First-principles data

| Crystal | Case | Functional | Remark | Result |
|---|---|---|---|---|
| fcc Al(111) / Si-terminated fluorite NiSi2(111) junction | from bottom to top, interface supercell of 13:7 surface cells, strain no more than 0.5%, close-packed rows 5° off those of the crystal before | GGA-PBEsol | the same calculation in r2SCAN missed its lab check; an idealized interface | work of adhesion (between the lower Al and the upper NiSi2) 1.67 J/m² |
| Ti-terminated rock-salt TiN(111) / C54 TiSi2(001) junction | bottom → top, 7:3 surface cells, max. strain 2.3%, θ = 18° between close-packed rows of successive crystals, axes a < b < c | RPBE | the same calculation in r2SCAN missed its lab check; an idealized interface | work of adhesion (between the lower TiN and the upper TiSi2) 3.36 J/m² |
| coincidence interface of Cu(001) with TiN(001) | 13:9 heterointerface supercell, azimuthal angle 33.7°, misfit strain of 1.5% and 1.5% accommodated in TiN | r²SCAN | this method missed its lab check; an idealized interface | work of adhesion 1.32 J/m²; work of separation (each face keeping its interfacial atoms) 1.44 J/m² |
| hcp Ru(0001) / L10 TiAl(101) junction | bottom layer first, 4 lower to 2 upper surface cells, strain at most 2.7%, close-packed rows parallel | RPBE | the same calculation in r2SCAN missed its lab check; an idealized interface | work of adhesion (between the lower Ru and the upper TiAl) 4.37 J/m² |
| the fcc Ir(111) / 2 atomic planes of bcc W(110) / fcc Ir(111) junction | listed from the bottom up, matched at 15:14:15 surface cells, strained by up to 1.8%, each crystal's close-packed rows turned from the last one's by 11° then 11°, the two leads twinned | GGA-PBEsol | the same calculation in r2SCAN missed its lab check; an idealized interface | work of adhesion (between the W and the upper Ir) 5.73 J/m² |
| the MnP-type NiSi(010) / 7 atomic planes of N-terminated rock-salt TiN(111) / bcc W(110) junction | listed from the bottom up, matched at 4:15:16 surface cells, strained by up to 4.1%, close-packed rows parallel | RPBE | the same calculation in r2SCAN missed its lab check; an idealized interface; a lower structure may exist | work of adhesion (between the lower NiSi and the TiN) 1.84 J/m²; work of adhesion (between the TiN and the upper W) 4.01 J/m² |
| coherent interface of W(001) with TiN(001) | 1:1 heterointerface supercell, azimuthal angle 0°, misfit strain of 5.9% and 5.9% accommodated in TiN | RPBE | the same calculation in r2SCAN missed its lab check; an idealized interface; the partner is strained, as a thick film wouldn't be; a lower structure may exist | work of adhesion 4.66 J/m² |
| the Si-terminated fluorite CoSi2(111) / 7 atomic planes of Ta-terminated rock-salt TaN(111) / Si-terminated fluorite CoSi2(111) junction | listed from the bottom up, matched at 9:13:9 surface cells, strained by up to 0.4%, each crystal's close-packed rows turned from the last one's by 14° then 14°, the two leads aligned | r²SCAN | this method missed its lab check; an idealized interface; a lower structure may exist | work of adhesion (between the TaN and the upper CoSi2) 3.40 J/m² |
| the bcc Mo(110) / fcc Ir(111) junction | listed from the bottom up, matched at 14:15 surface cells, strained by up to 1.1%, each crystal's close-packed rows turned from the last one's by 11° | r²SCAN | this method missed its lab check; an idealized interface | work of adhesion (between the lower Mo and the upper Ir) 5.22 J/m² |
| fcc Cu(111) / bcc Mo(110) junction | from bottom to top, interface supercell of 11:9 surface cells, strain no more than 1%, close-packed rows 5° off those of the crystal before | r²SCAN | this method missed its lab check; an idealized interface | work of adhesion (between the lower Cu and the upper Mo) 3.60 J/m² |
| stack of hcp osmium (0001) topped by hcp ruthenium (0001) | bottom-up layer order, up to 0.6% applied strain, close-packed rows parallel | RPBE | the same calculation in r2SCAN missed its lab check; an idealized interface | work of adhesion (between the lower Os and the upper Ru) 5.31 J/m² |
| the CsCl-type IrAl(110) / Si-terminated fluorite NiSi2(111) junction | listed from the bottom up, strained by up to 1.6%, each crystal's close-packed rows turned from the last one's by 9° | GGA-PBEsol | the same calculation in r2SCAN missed its lab check; an idealized interface | work of adhesion (between the lower IrAl and the upper NiSi2) 2.47 J/m² |